Calculated properties

crystal; system; theory; remark; result
isolated slab with 7 metal-atom layers built from bulk P42/nmc HfO2 in the (110) orientation; indexing cell: 3.6 × 3.6 × 5.2 Å, adsorbates: none, symmetry: constrained; one-shot HSE06 on r2SCAN+rVV10 orbitals and geometries; "this method missed its lab check; keeps its phase only while its symmetry is held; the k-mesh can miss a band edge"; ionization energy from the bulk VBM averaged over both surfaces 9.04 eV
free-standing (110) slab of polar orthorhombic (Pca21) ZrO2 with 7 cation layers; c as the polar axis, unpassivated; one-shot HSE06 on r2SCAN+rVV10 orbitals and geometries; "not checked against measurements; the k-mesh can miss a band edge"; "ionisation energy on the higher-vacuum-level side 6.30 eV; IE (lower-E_vac face) 6.16 eV; electron affinity of the surface with the higher vacuum level 1.54 eV; electron affinity (E_vac − E_C), lower-E_vac surface 1.39 eV; calculated energy gap (counting any surface states) 4.76 eV"
free-standing (001) slab of polar orthorhombic (Pca21) Hf0.5Zr0.5O2 with 12 cation layers; polar c axis, alternating Hf/Zr planes, (1×2) surface cell, 1 O²⁻ added to the positive face and as many removed from the negative face per 53 Å²; r2SCAN+rVV10; "the same calculation in HSE06 missed its lab check; the k-mesh can miss a band edge"; "ionization energy (IE) from the bulk VBM at the face with positive polarization charge 7.58 eV; E_vac − E_VBM(bulk) at the negative polar surface 7.75 eV"